Q: What does PBEsol give for Ta substituting for V in VCoSi (I-4m2) (under -1% of biaxial strain in the (001) plane (on the ordered crystal's own axes), 1 in 8)?
A: The a-axis length is 3.753 angstrom, the unit-cell parameter c is 5.462 angstrom, the doped-site bond distance d_avg, averaged over the 4 nearest neighbours is 2.369 angstrom and the ΔV_atom/V_atom is 1.034 %.

Task: estimate the PBE result for cobalt substituting for copper (CoCu) in NiCuZn₂ (Pmmm) (12.5% Co-doped, -2.4% (010) epitaxial strain ({001} in tetragonal indexing)).
Answer: a-axis length 2.633 angstrom, b 3.545 angstrom, unit-cell parameter c 5.303 angstrom, doped-site bond distance d_avg, averaged over the 12 nearest neighbours 2.590 angstrom and ΔV_atom/V_atom -0.503 %

Q: What does PBE+D3(BJ) give for phosphorus substituting for sulfur (PS) in BiSbSTe₂ (R3m) (1 of 7 replaced)?
A: The a-axis length is 4.175 angstrom, the unit-cell parameter c is 29.04 angstrom, the doped-site bond distance d_avg, averaged over the 6 nearest neighbours is 2.878 angstrom and the ΔV_atom/V_atom is -0.762 %.

Task: estimate the PBE result for GeSi₃O₈ (Pmmm).
Answer: a-axis length 2.746 angstrom, b 6.065 angstrom, unit-cell parameter c 6.097 angstrom, density ρ 4.659 g cm⁻³, ⟨d_NN⟩ 1.798 angstrom and average distance between Si and its 6 nearest neighbours 1.812 angstrom

Task: estimate the PBEsol result for palladium substituting for gold (PdAu) in A15 Zr₃Au (Pm-3n) (1 of 8 replaced).
Answer: a-axis length 5.445 angstrom, doped-site bond distance d_avg, averaged over the 12 nearest neighbours 3.031 angstrom and ΔV_atom/V_atom -0.204 %

Q: What does PBEsol give for Pb substituting for As in Au3AsS3 (R3c) (1 in 4)?
A: The a-axis length is 10.47 angstrom, the unit-cell parameter c is 9.224 angstrom, the doped-site bond distance d_avg, averaged over the 3 nearest neighbours is 2.728 angstrom and the ΔV_atom/V_atom is 1.141 %.

Task: estimate the PBEsol result for Zn substituting for Al in Ti6InAlC2 (P4/mmm) (1 in 4).
Answer: a-axis length 4.167 angstrom, unit-cell parameter c 8.328 angstrom, doped-site bond distance d_avg, averaged over the 12 nearest neighbours 2.902 angstrom and ΔV_atom/V_atom -0.183 %

Task: estimate the r2SCAN result for Ge substituting for Ga (site 7 of 7) in Ga7As3Sb4 (Cm) (7.14% Ge).
Answer: a-axis length 18.25 angstrom, b 4.236 angstrom, unit-cell parameter c 10.30 angstrom, doped-site bond distance d_avg, averaged over the 4 nearest neighbours 2.587 angstrom and ΔV_atom/V_atom 1.107 %

Task: estimate the LDA result for TaNbVN₃ (P3m1).
Answer: a-axis length 2.858 angstrom and unit-cell parameter c 8.307 angstrom

Q: What does PBE give for rock salt LuSe?
A: The a-axis length is 5.615 angstrom, the density ρ is 9.530 g cm⁻³, the ⟨d_NN⟩ is 2.807 angstrom and the closest atom–atom distance is 2.807 angstrom.
As measured, LuSe (Fm-3m) has a = 5.572 Å (NaCl type, 298 K).

Task: estimate the PBE result for hexagonal TiB₂.
Answer: a-axis length 3.032 angstrom, unit-cell parameter c 3.226 angstrom, density ρ 4.492 g cm⁻³, ⟨d_NN⟩ 1.961 angstrom and average distance between Ti and its 12 nearest neighbours 2.381 angstrom
Experiment gives it a = 3.028 Å (hexagonal) and a density of 4.5 g/cm³ (pore-free).

Q: What does PBEsol give for cadmium substituting for lithium (CdLi) (site 2 of 6) in Li₃Mg₂ (P3m1) (1 of 24 replaced)?
A: The a-axis length is 3.083 angstrom, the unit-cell parameter c is 25.17 angstrom, the doped-site bond distance d_avg, averaged over the 12 nearest neighbours is 3.026 angstrom and the ΔV_atom/V_atom is -1.161 %.

Q: What does PBEsol give for Ru₂Si (Pnma)?
A: The a-axis length is 5.232 angstrom, the b is 3.992 angstrom and the unit-cell parameter c is 7.380 angstrom.

Q: What does r2SCAN give for LuAu2In (Fm-3m)?
A: The a-axis length is 6.869 angstrom.
Measurements on it find a = 6.822 Å (Heusler type, 298 K, cubic cell doubled relative to CsCl cell).

Q: What does PBE give for gold substituting for magnesium (AuMg) in MgSn₂O₃ (P2₁/m) (1 of 4 replaced)?
A: The a-axis length is 6.423 angstrom, the b is 4.103 angstrom, the unit-cell parameter c is 8.841 angstrom, the doped-site bond distance d_avg, averaged over the 4 nearest neighbours is 2.164 angstrom and the ΔV_atom/V_atom is 1.986 %.

Task: estimate the PBE+D3(BJ) result for InGaO2 (R3m).
Answer: a-axis length 3.270 angstrom, unit-cell parameter c 19.66 angstrom, density ρ 5.925 g cm⁻³, ⟨d_NN⟩ 2.043 angstrom and mean spacing of neighbouring layers 6.555 angstrom

Q: What does r2SCAN give for cubic perovskite RbMgF₃?
A: The a-axis length is 4.060 angstrom.

Task: estimate the r2SCAN result for V substituting for Ta in Ta2NbN3 (R32) (1 in 8).
Answer: a-axis length 5.074 angstrom, unit-cell parameter c 8.590 angstrom, doped-site bond distance d_avg, averaged over the 6 nearest neighbours 2.201 angstrom and ΔV_atom/V_atom -1.495 %

Task: estimate the PBE+D3(BJ) result for silicon substituting for indium (SiIn) (next to 1 In and 3 Se) in In₂SeS (P-6m2) (+0.8% equibiaxial strain parallel to (0001), Si doping level 25%).
Answer: a-axis length 3.976 angstrom, unit-cell parameter c 15.73 angstrom, doped-site bond distance d_avg, averaged over the 4 nearest neighbours 2.485 angstrom and ΔV_atom/V_atom -3.665 %

Q: What does PBEsol give for Cd substituting for In in In4SbAs3 (P-43m) (6.25% Cd)?
A: The a-axis length is 6.196 angstrom, the doped-site bond distance d_avg, averaged over the 4 nearest neighbours is 2.664 angstrom and the ΔV_atom/V_atom is -0.309 %.

Q: What does PBEsol give for P substituting for S (site 4 of 4) in Zn2SSe (P3m1) (25% P)?
A: The a-axis length is 3.865 angstrom, the unit-cell parameter c is 25.74 angstrom, the doped-site bond distance d_avg, averaged over the 4 nearest neighbours is 2.359 angstrom and the ΔV_atom/V_atom is 0.060 %.

Q: What does rev-vdW-DF2 give for iodine substituting for tellurium (ITe) (site 2 of 3) in WMoSeTe₃ (P3m1) (1 of 12 replaced)?
A: The a-axis length is 3.488 angstrom, the unit-cell parameter c is 13.76 angstrom, the doped-site bond distance d_avg, averaged over the 3 nearest neighbours is 2.767 angstrom and the ΔV_atom/V_atom is 0.330 %.

Q: What does r2SCAN give for Y₃InN₄ (R-3m)?
A: The a-axis length is 3.443 angstrom and the unit-cell parameter c is 33.05 angstrom.

Q: What does PBEsol give for silicon substituting for nitrogen (SiN) (site 2 of 7) in Y₂Sc₃Al₂N₇ (R3m) (x_Si = 4.76%)?
A: The a-axis length is 3.199 angstrom, the unit-cell parameter c is 54.96 angstrom, the doped-site bond distance d_avg, averaged over the 6 nearest neighbours is 2.476 angstrom and the ΔV_atom/V_atom is 3.135 %.

Q: What does PBEsol give for aluminum substituting for germanium (AlGe) in Na₂GeO₃ (Cm) (1 of 6 replaced)?
A: The a-axis length is 6.286 angstrom, the b is 10.78 angstrom, the unit-cell parameter c is 4.934 angstrom, the doped-site bond distance d_avg, averaged over the 4 nearest neighbours is 1.765 angstrom and the ΔV_atom/V_atom is 0.142 %.

Q: What does LDA give for AgTcO₄ (I4₁/a)?
A: The a-axis length is 5.142 angstrom, the unit-cell parameter c is 11.06 angstrom, the density ρ is 6.127 g cm⁻³, the ⟨d_NN⟩ is 1.833 angstrom and the closest atom–atom distance is 1.726 angstrom.
As measured, it has a = 5.319, c = 11.875 Å (scheelite, X-ray diffraction).

Q: What does r2SCAN give for VRuN (I-4m2)?
A: The a-axis length is 4.026 angstrom and the unit-cell parameter c is 8.024 angstrom.

Task: estimate the PBEsol result for Na₅Cl₃Br₂ (C2/m).
Answer: a-axis length 12.82 angstrom, b 5.756 angstrom, unit-cell parameter c 9.077 angstrom, density ρ 2.668 g cm⁻³, ⟨d_NN⟩ 2.813 angstrom and angle between the a and c axes of the conventional cell 134.9 degrees

Task: estimate the r2SCAN result for Sn substituting for In in CuPt-ordered InGaSb2 (R3m) (1 in 7).
Answer: a-axis length 4.505 angstrom, unit-cell parameter c 22.11 angstrom, doped-site bond distance d_avg, averaged over the 4 nearest neighbours 2.834 angstrom and ΔV_atom/V_atom 0.889 %

Q: What does PBE give for NbMo₂CN₂ (P3m1)?
A: The a-axis length is 2.923 angstrom and the unit-cell parameter c is 8.549 angstrom.

Q: What does PBE give for Ga substituting for Sn in α-PbO2-type SnO2 (Pbcn) (1 in 8)?
A: The a-axis length is 4.728 angstrom, the b is 5.837 angstrom, the unit-cell parameter c is 5.285 angstrom, the doped-site bond distance d_avg, averaged over the 6 nearest neighbours is 2.035 angstrom and the ΔV_atom/V_atom is -1.465 %.

Task: estimate the PBEsol result for Sc₂InN₃ (P-3m1).
Answer: a-axis length 3.222 angstrom and unit-cell parameter c 15.56 angstrom